crystal & space group & method & lattice thermal conductivity at 300 K by Slack's formula [W/(m K)] \\
\hline
BaSr7Ti4Tc4O24 & P4/mmm & Slack's formula on r2SCAN's elastic constants & 8.3 \\
manganese aluminum oxide MnAl$_2$O$_5$ & #63 & Slack's formula on r2SCAN's elastic constants & 21.5 \\